When the reaction O-H* + SnCl4 → O-SnCl3* + HCl on amorphous Si$_{2}$N$_{2}$O slab bearing NH$_{2}$ (1.7 nm⁻²), OH (3.4 nm⁻²) and NH (3.4 nm⁻²) (1.18 nm² supercell) is calculated with rev-vdW-DF2//r2SCAN+rVV10 (remark: not checked against measurements; its edge-sharing tetrahedra may be unusually reactive; one patch of a glass that a learned potential made; the slab has a lower form), the reaction energy (from the separated reactants to the adsorbed products) is -0.29 eV, the reaction energy (from the separated reactants to the separated products) is -0.07 eV and the desorption energy of the gaseous product is 0.22 eV.
We ran optB88-vdW//rev-vdW-DF2 on the ring-opening step cyclo[C(CHC)CHCHCHCH]* -> CHCHCHCHCCHC* on the Ir(111) surface (remark: not checked against measurements) and found that its reaction energy (each species adsorbed separately) is 0.08 eV.
When the reaction Si-H* + PCl3 → Si-Cl* + PHCl2 on Si(110), with one H on each top Si atom (1.25 nm² cell) is calculated with r2SCAN+rVV10 (remark: not checked against measurements), the reaction energy (from the separated reactants to the adsorbed products) is -0.83 eV, the reaction energy (from the separated reactants to the separated products) is -0.57 eV and the desorption energy of the gaseous product is 0.26 eV.
When the ligand transfer F* + AlCl(CH3)2 → CH3* + AlFCl(CH3), which hands CH3 to a top Ga atom (originally bonded to 3 F and 2 O; already with 1 CH3 in place of as many F) on fluorinated β-Ga$_{2}$O$_{3}$(010) with 11.6 F/nm² (1.37 nm² surface cell) is calculated with r2SCAN+rVV10 (remark: not checked against measurements; the ligand ends on another atom; the surface is metastable, as it has a lower form), the reaction energy (from the separated reactants to the separated products) is -1.25 eV.
When the reaction HfCl4 → HfCl3* + Cl* at a full inhibitor layer of pyridine (bound by pyridine → C5H4N* + ½ H2; 4.5 per nm²) on TiN (100), bare (1.78 nm² supercell) is calculated with r2SCAN+rVV10 (remark: not checked against measurements; other bonds change too; the inhibitors move aside, over an unknown barrier), the reaction energy (from the separated reactants to the adsorbed products) is -0.11 eV.
When the reaction Rh(C2H4)2(Cp)* → Rh(cyclo[CCHCHCHCH])(C2H4)2* + H* on Si-terminated MnP-type RhSi(011) (axes b < a < c) is calculated with optB88-vdW//rev-vdW-DF2 (remark: this method puts whole depositions too far uphill), the reaction energy (each species adsorbed separately) is -0.95 eV.
When the etch step *WOCl3 + *Cl → WOCl4(g) (the W is an adatom, and takes Cl from the terrace) on W(110) + 3.5 Cl nm⁻² (terrace) (1.13 nm² surface cell) is calculated with rev-vdW-DF2//r2SCAN+rVV10 (remark: not checked against measurements; the initial surface has a lower form), the reaction energy (to the separated products) is 5.36 eV.
We ran r2SCAN+rVV10//rev-vdW-DF2 on MoHF$_{4}$* + H* → MoF$_{4}$* + H$_{2}$* on Mo(110) (remark: this method puts whole depositions too far uphill) and found that its reaction energy (each species adsorbed separately) is 0.49 eV.
We ran RPBE//rev-vdW-DF2 on Rh(C$_{2}$H$_{4}$)(CO)$_{2}$* dissociation into Rh(CO)$_{2}$* and C$_{2}$H$_{4}$* on the Al/Rh-terminated RhAl(110) surface (remark: this method puts whole depositions too far uphill) and found that its reaction energy (each species adsorbed separately) is -0.10 eV.
When Al(N(CH$_{3}$)$_{2}$)Cl* dissociation to AlCl* + N(CH$_{3}$)$_{2}$* on γ-TiAl(110) (Al-terminated) is calculated with r2SCAN+rVV10//rev-vdW-DF2 (remark: this method puts whole depositions too far uphill; the slab's lower magnetic state isn't used), the reaction energy (each species adsorbed separately) is 0.47 eV.
When the reaction Br* + H* → HBr(g) (recombinative desorption) at the two atoms of the upper terrace's last dimer (Ge-Br and Ge-H) on otherwise H-covered Si(001)-2×1 with rebonded SB steps (4.73 nm² cell) is calculated with rev-vdW-DF2//r2SCAN+rVV10 (remark: not checked against measurements), the reaction energy (to the separated products) is 2.02 eV, the reaction energy (to the adsorbed products, before desorption) is 1.72 eV and the desorption energy of the gaseous product is 0.31 eV.
We ran r2SCAN+rVV10//rev-vdW-DF2 on Al(Me-amd)Cl₂(a) → AlCl₂(a) + Me-amd(a) over Al₃Sc(111) with Al/Sc termination (Me-amd: N,N'-dimethylacetamidinate) (remark: this method puts whole depositions too far uphill; a pose with a barely broken bond is lower) and found that its reaction energy (each species adsorbed separately) is -0.12 eV.
We ran rev-vdW-DF2//r2SCAN+rVV10 on the reaction O-H* + HfCp(OMe)3 → O-Hf(C5H5)(OMe)2* + MeOH (HfCp(OMe)3 = (cyclopentadienyl)trimethoxohafnium) on methylated amorphous SiO$_{2}$ as a model for SiOCH, with 2.8 Si–CH$_{3}$ nm⁻² and 1.4 OH nm⁻² (1.45 nm² supercell) (remark: not checked against measurements; one patch of a glass that a learned potential made; the slab may have a lower form) and found that its reaction energy (from the separated reactants to the adsorbed products) is -1.14 eV, its reaction energy (from the separated reactants to the separated products) is -0.69 eV and its desorption energy of the gaseous product is 0.44 eV.
When the reaction Ti-O + H2O → Ti-OH + H-O of one molecule with one Ti-O bond in amorphous TiSi2O6 (lowest found in a search over such bonds) is calculated with PBE0-D3(BJ) on r2SCAN+rVV10 geometries (remark: the same calculation in r2SCAN+rVV10 missed its lab check on reaction energies; a learned potential made the glass; the search is unsure in glasses with a metal), the reaction energy (from the free gas and the empty glass, negative if favourable) is -1.56 eV.
When CF$_{3}$(ads) → CF$_{2}$(ads) + F(ads) on the Cu(111) surface is calculated with rev-vdW-DF2 (remark: not checked against measurements), the reaction energy (each species adsorbed separately) is 0.24 eV.
We ran ωB97M-V//r2SCAN+rVV10 on the reaction RuCp2 → Ru(C5H5)* + C5H5* (RuCp2 = bis(cyclopentadienyl)ruthenium) on non-crystalline HfO$_{2}$ with 6.7 surface OH groups per square nanometer (1.19 nm² supercell) (remark: not checked against measurements; one patch of a glass that a learned potential made) and found that its reaction energy (from the separated reactants to the adsorbed products) is 0.99 eV.